Computed values

the reaction Cu(hfac)(vtms)* → Cu(vtms)* + hfac* on Al/Cu-terminated η2-CuAl(001) (axes b < c < a), hfac: hexafluoroacetylacetonate, vtms: vinyltrimethylsilane, SiC5H12 by harmonic transition-state theory on RPBE//rev-vdW-DF2 (remark: it probably has a faster way to split) => log10 k_fwd (s⁻¹) at 200 °C 12.2, log10 k_fwd (s⁻¹) at 300 °C 12.2, log10 k_fwd (s⁻¹) at 400 °C 12.3, 300 °C reverse rate constant per site at unit coverages, log10(k/s⁻¹) 6.9, base-10 logarithm of the reactive sticking coefficient at 300 °C 0.0
c-Si, Zn-Bi pair (ZnSi–BiSi), charge 0, spin 1/2, about Cs symmetry, nucleus: Bi with 3 Si at 2.61 to 2.63 Å and 1 Zn at 2.66 Å, part of the defect, 3.82 Å from the atom with the most spin by r2SCAN on HSE06 geometries (remark: probably depends on the cell's size) => spin density integrated over the atom's Voronoi cell 0.007 electrons
wurtzite AlN (P6₃mc, #186), Mn-on-Al substitution (MnAl), charge +2, spin 1, about C3v symmetry, nucleus: Mn with 4 N at 1.80 to 1.81 Å, part of the defect and with the most spin by HSE => spin density integrated over the atom's Voronoi cell 2.205 electrons, integrated s spin density inside the atomic PAW sphere 0.016 electrons, p-orbital spin population in the atom's PAW sphere -0.015 electrons, d contribution to the site's PAW-sphere spin magnetisation 2.177 electrons
As-vacancy defect close to the Al₂O₃-on-GaAs(001) interface (GaAs termination: Ga), 7.6 Å into the GaAs from interface 1, the upper cation-terminated (001) face of GaAs against Al2O3, at a site bonded to 4 Ga, Fermi level at the VBM of GaAs, against grey As by HISS (remark: one site in one model; not checked against measurements) => formation energy of the defect with charge q = +3 3.11 eV, formation energy of the defect with charge q = +2 3.32 eV, formation energy of the defect with charge q = +1 3.28 eV, formation energy of the defect with charge q = 0 4.27 eV, formation energy of the defect with charge q = -1 5.20 eV
a-InGaZnO (In:Ga:Zn = 1:2:1), O atom (neighbours Ga at 1.95 Å (which has 4 O), Zn at 2.07 Å (3 O), Zn at 2.09 Å (5 O), In at 2.11 Å (4 O); 2.42 Å from the defect) at an O vacancy (charge 0; the missing O was bonded to 1 In, 1 Ga and 1 Zn; nearest metals Ga at 1.6 Å, Zn at 1.8 Å, In at 2.5 Å, Zn at 3.2 Å and Ga at 3.3 Å) by r2SCAN with a full core hole (remark: such values missed their lab check; a learned potential made the glass) => defect-induced shift of the same atom's O K-edge onset -1.20 eV, O K-edge absorption centroid shift relative to the same atom without the defect -0.35 eV
first saddle point on the reaction path for Ga–N bond rupture by HF in water-solvated GaCl₂(H₂O)-NHGa(OH)₂(H₂O) (cluster model for GaN), 3 further explicit waters, etchant at 1 mol/L, a path on which the metal first binds the new group; at this point: Ga-F forms by ωB97M-V/SMD//B3LYP-D4 => Wiberg bond index of the Ga–N bond to the leaving group 0.52, central Ga atomic charge (IAO) 1.02 e, IAO charge q(N) of the leaving atom -0.94 e, Wiberg index of the developing Ga···F bond 0.16
interstitial O near the interface of amorphous Al2O3 on amorphous InGa3Zn2O8, 0.2 Å into the amorphous Al2O3 from interface 1, bonded to 1 Ga + 1 O at charge +1, bonded to 2 Ga + 1 Zn at charge -2, Fermi level at the VBM of amorphous InGa3Zn2O8, against O2 molecules by HISS (remark: one site in one model; its depth differs with its charge; not checked against measurements) => formation energy of the defect with charge q = -1 3.68 eV, formation energy of the defect with charge q = -2 6.16 eV
Rh(CH₂CHCH₂)(CO)₂ on Al/Rh-terminated RhAl(110) in the presence of preadsorbed hydrogen (7.9 × 10¹⁴ atoms/cm²), cell cross-section 1.01 nm^2 by rev-vdW-DF2 (remark: this method missed its lab check on clean surfaces) => adsorption energy E_ads (negative = bound) -2.24 eV, coverage-induced change in adsorption energy from the clean surface (positive if weaker) 0.72 eV
dysprosium oxide (Dy₂O₃) (Ia3̄, #206), P-on-O substitution (PO) by DD-RSH-CAM (remark: this method missed its lab check) => max. stable charge state q 7 e
Ge-I, S-P pair (SGe–PGe), at the measured lattice, charge +1, C3v symmetry, local vibrational mode: the highest of 2, 2-fold degenerate by r²SCAN => wave number within the harmonic approximation 357 cm⁻¹, harmonic wavenumber for a supercell of 64 lattice sites with single-k-point sampling 353 cm⁻¹
Cu(P(CH3)3)(acac) adsorbed on Al-terminated θ-CuAl2(001) precovered with 15.9 Al per nm², 1.83 nm² cell, acac: acetylacetonate by rev-vdW-DF2 (remark: an adsorbed state may be short-lived) => minimum adsorbate–surface Cu–Al distance 2.51 Å, minimum adsorbate–surface O–Al distance 1.79 Å, minimum adsorbate–surface C–Al distance 2.15 Å, longest C-C bond length in the adsorbate 1.53 Å, maximum C-O bond length within the adsorbate 1.44 Å, adsorbate Cu–O bond length 2.20 Å
gallium aluminum phosphide (GaAl₃P₄) (P4̄3m, #215), Cr interstitial defect (Crᵢ), ordered alloy by HSE (remark: a lower state may be missing; a less sure level; a charge may not be stable; this method missed its lab check on levels) => zero-phonon transition energy for electron capture by the q = +2 defect 2.15 eV, Franck–Condon relaxation energy on electron trapping by the +2 charge state 0.16 eV, average vibrational quantum for electron capture by a centre of charge +2 48 meV, Huang–Rhys factor (lower bound) for electron capture in the +2 charge state 3.4, classical barrier for electron capture by multiphonon emission at a center of charge +2 6.01 eV, PL peak position for radiative electron capture by the +2 charge state 1.99 eV
the gas-phase dissociative electron attachment e⁻ + VCl3(NHtBu) → VCl2(NHtBu)⁻ (rearranged) + Cl by r2SCAN-D4//ωB97X-D3(BJ) (remark: not checked against measurements) => thermochemical threshold at 0 K 2.09 eV
reaction Ru(chd)(CO)3* → Ru(cyclo[CH2CHCHCHCHCH])(CO)3* + H* on Al-terminated RuAl(100) precovered with 1.9 CH3CH(CH2)CH3 per nm², 1.61 nm² cell, chd: 1,3-cyclohexadiene by harmonic transition-state theory on r2SCAN+rVV10//rev-vdW-DF2 (remark: the same calculation in rev-vdW-DF2 missed its lab check on clean surfaces' barriers; any barrier to entering the layer is left out; may be too fast, as any rise to the separated fragments isn't counted) => log₁₀ of the reaction probability per gas-surface collision at 300 °C, without blocking by the layer -2.4
cubic BN, vacancy-C pair (VB–CB), Cs-symmetric defect, net charge -2 by PBEsol at r2SCAN's lattice => length of the shortest C–N bond at the defect center 1.391 Å
the reaction SiHCl3* → SiCl3* + H* on Si-terminated C54-TiSi2(111) precovered with 8.8 CH3 per nm², 1.36 nm² cell by harmonic transition-state theory on optB88-vdW//rev-vdW-DF2 (remark: the same calculation in rev-vdW-DF2 missed its lab check on clean surfaces' barriers; the barrier may be too high, as the path starts above the reactants' lowest state; the surface itself rearranges; the layer rearranges into a higher form than its reference, and a lower one may exist; may include a further rebuilding of the surface; a lower path, on which other bonds change too, may exist; the barrier may be too low, as DFT didn't follow the whole path; may be too fast, as any rise to the separated fragments isn't counted) => log₁₀ of the reaction probability per gas-surface collision at 300 °C, without blocking by the layer -12.9